DFT results

## monoclinic PdUSe4 (P2/m)
HSE06 results
calculated least direct gap: 0.32 eV

## tetragonal La2NiAuC (P4/mmm)
r2SCAN results
interband ε2 (0.5 eV): 40
interband ε2 (0.75 eV): 29
interband ε2 (1 eV): 23
interband ε2 (1.25 eV): 21
interband ε2 (1.5 eV): 18
interband ε2 (2 eV): 15

## tetragonal ScNi15Ge4 (P4/mmm)
r2SCAN results
field gradient Vzz (Sc): 0.61 ×10²¹ V/m²
field gradient's asymmetry (Sc): 0.00
quadrupole coupling size (Sc): 3.22 MHz
highest NQR line (Sc): 0.691 MHz

## ε-hafnium(II) hydride (I4/mmm)
r2SCAN results
electrons per atom (filled shells, Hf 5d): 3.2
band centre from the Fermi level (filled shells, Hf 5d): -3.84 eV
electrons per atom (filled shells, H 1s): 1.1
band centre from the Fermi level (filled shells, H 1s): -7.12 eV

## MoPt4 (I4/m)
r2SCAN results
volume: 15.2 Å³ per atom

## orthorhombic Gd2OSe2 (Pnma)
r2SCAN results
nearest neighbours (Gd–O): 2.26 Å
nearest neighbours (Gd–Se): 2.83 Å

## KGaOS (Pmc21)
r2SCAN results
nearest neighbours (Ga–O): 1.84 Å
nearest neighbours (Ga–S): 2.31 Å
nearest neighbours (K–O): 2.68 Å

## rhombohedral HgAsP (R3m)
GW (G0W0@r2SCAN) results
calculated least direct gap: 1.99 eV
quasiparticle weight at valence top: 0.76
quasiparticle weight at conduction bottom: 0.78
calculated band gap with spin-orbit coupling: 1.04 eV
calculated least direct gap with spin-orbit coupling: 1.92 eV

## Ba2LaNbO6 (I4/m)
r2SCAN results
electrons per atom (filled shells, Nb 4d): 2.5
band centre from the valence band top (filled shells, Nb 4d): -3.02 eV
electrons per atom (filled shells, O 2p): 5.0
band centre from the valence band top (filled shells, O 2p): -1.49 eV

## BaAuGa2 (R-3m)
r2SCAN results
states at Fermi level with spin-orbit coupling: 0.68 per eV per atom

## rhombohedral CsK2InBr6 (R3)
r2SCAN+rVV10 results
nearest neighbours (In–Br): 2.70 Å
nearest neighbours (K–Br): 3.18 Å
nearest neighbours (Cs–Br): 3.43 Å

## Ca2Pd2Ag3 (C2/m)
r2SCAN results
volume: 20.7 Å³ per atom